Calculated properties

gaseous SnMe3(OPh)⁺, doublet, cation of: trimethyl(phenoxo)tin / ωB97X-D3(BJ) / largest C–Sn–O bond angle: 101 deg